rev-vdW-DF2 gives loss of one F atom from adsorbed Al(CH3)2ClF to the surface, forming Al(CH3)2Cl* and F*, on Al-terminated Al3Ta(110) (remark: this method missed its lab check; the barrier may be too low, as DFT didn't follow the whole path) an activation barrier from the adsorbed reactant of 1.02 eV.

transition-state theory on optB88-vdW//r²SCAN+rVV10 gives HfCl4 adsorbed on a full inhibitor layer of HCOOH (bound by HCOOH + OH* → CHO2* + H2O; 4.1 per nm²) on OH-terminated amorphous SiO2 (4.1 OH nm⁻²) (in-plane cell area 1.45 nm²) (remark: not checked against measurements; one patch of a glass that a learned potential made; the slab has a lower form; with estimated vibrations) a Arrhenius activation energy of molecular desorption (250 °C) of 1.27 eV, a log10 of the rate constant of molecular desorption in s⁻¹ (150 °C) of 2.8, a log10 of the rate constant of molecular desorption in s⁻¹ (250 °C) of 5.7 and a log10 of the rate constant of molecular desorption in s⁻¹ (350 °C) of 7.7.

ωB97X-D3(BJ) predicts that gaseous Ir(O2CH) (name: (formato)iridium) (remark: a ground state's spin is unsure) has a shortest Ir-O distance (center to ligand) of 2.065 Å, a longest Ir-O distance (center to ligand) of 2.289 Å and a O-Ir-O angle of 60 degrees.

a collision-limit estimate on PBE0-D3(BJ) predicts that the gas-phase reaction Sb(NHMe)3 → Sb(NHMe)2 + NHMe (remark: not checked against measurements) has a log10 of an upper bound on the high-pressure rate constant in s⁻¹ (200 °C) of -7.7, a log10 of an upper bound on the high-pressure rate constant in s⁻¹ (300 °C) of -3.0 and a log10 of an upper bound on the high-pressure rate constant in s⁻¹ (400 °C) of 0.3.

ωB97X-D3(BJ) gives gaseous SiHFI2⁻ (doublet, anion of: fluorodiiodosilane) a zero-point energy of 0.329 eV, a lowest harmonic wavenumber of 76 cm-1 and a highest harmonic wavenumber of 2145 cm-1.

r2SCAN meta-GGA predicts that a Zn atom (bonded to 4 O; 2.85 Å from the defect) at interstitial H (charge +1; as a hydroxyl; nearest metals Ga at 2.3 Å, Zn at 2.4 Å, Ga at 2.7 Å, Zn at 2.9 Å and Ga at 3.6 Å) in amorphous indium gallium zinc oxide with an atomic ratio of In:Ga:Zn = 1:1:2 (remark: not checked against measurements; a learned potential made the glass; without the cell's charged background, about 0.2 eV higher per unit of positive charge; with the core hole its sign may differ) has an initial-state Zn 1s binding-energy shift (relative to its element's mean in the defect-free film) of -0.12 eV and an initial-state Zn 1s binding-energy shift (relative to the same atom without the defect) of -0.04 eV.

r2SCAN meta-GGA gives vacancy-assisted Ni migration in cubic ZrN (space group Fm-3m) (Zr sublattice, paired with V_Zr, rich limits at the elemental references or the onset of spontaneous vacancy formation, other compounds not considered) (remark: this method missed its lab check; diffusion in real samples may be far faster) an activation energy of diffusion with equilibrium vacancies (Zr-rich) of 4.84 eV and an activation energy of diffusion with equilibrium vacancies (N-rich) of 2.62 eV.

DD-RSH-CAM gives interstitial Zn in rutile SnO2 (space group P42/mnm) (remark: a further charge may be stable; a lower state may be missing; this method missed its lab check) a highest stable charge of 2 e and a lowest stable charge of 0.00 e.